Computed values

rutile SnO2 (space group P42/mnm), N on O's site next to Ta on Sn's site, charge 0, Cs symmetry; PBEsol at r²SCAN's lattice; N-Ta bond distance at the defect site 1.902 angstrom